Computed values

tetragonal NaCu2AcF8 (space group I422) by r2SCAN shifted to the HSE06 gap => ordinary refractive index at 589 nm 1.49, n (E ∥ c, λ = 589 nm) 1.51
cubic PtSnSe (space group P2_13) by DFT-r2SCAN => bandgap pressure coefficient α_P 10.2 meV/GPa, computed bandgap volume deformation potential α_V -1.19 eV, computed direct-gap volume deformation potential a_V -1.39 eV, bulk modulus 116 GPa
Cu2AlSe2S (space group Cc) by DFT-r2SCAN => bulk elastic modulus 77 GPa
tetragonal Tl3Hg2Cl7 (space group I4/mmm) by r2SCAN+rVV10 shifted to the HSE06 gap => ordinary refractive index at 589 nm 2.17, n (E ∥ c, λ = 589 nm) 2.30
tetragonal SrLa5 (space group P4/mmm) by DFT-r2SCAN => width of the energy range where the principal components of Re ε differ in sign 0.00 eV, mean imaginary dielectric constant ε₂ due to interband transitions at wavelengths of 800 to 2500 nm 47
KNa2IrBr6 (space group R3) by r2SCAN+rVV10 => conduction-band effective mass parallel to the ab plane 5.7 m_0, conduction-band effective mass along c 4.9 m_0
LaPdGe2 (space group Cmcm) by DFT-r2SCAN => minimum Pd–Ge interatomic distance 2.47 Å, minimum La–Ge interatomic distance 3.30 Å
monoclinic AgZrVO5 (space group C2/c) by DFT-r2SCAN => average volume per atom 14.4 Å3/atom
tetragonal MgZn2Ga2 (space group I4/mmm) by DFT-r2SCAN => intraband plasma frequency 7.40 eV, rms electron group velocity at E_F 13.5 ×10⁵ m/s, product of resistivity and mean free path 12.7 ×10⁻¹⁶ Ω m², lowest free-carrier plasma energy 4.28 eV, maximum plasma energy ħω_p 8.55 eV, product of resistivity and electron mean free path along the most favourable axis 9.79 ×10⁻¹⁶ Ω m²
Sc2PtSi (space group Amm2) by DFT-r2SCAN => unscreened free-carrier plasma energy ħω_p 3.63 eV, minimum unscreened plasma energy over polarizations 1.60 eV, lowest plasmon frequency 14.54 eV, −ε_1/ε_2 at 633 nm 0.02, total solar absorptance of an opaque surface 44 %, T_lum (film thickness 10 nm) 25 %
tetragonal Rh2MoAl (space group P4/mmm) by DFT-r2SCAN => computed energy band gap 0.00 eV
monoclinic Sn2(PO4)2(SO4) (space group Cc) by DFT-r2SCAN => electron band mass 0.56 m_0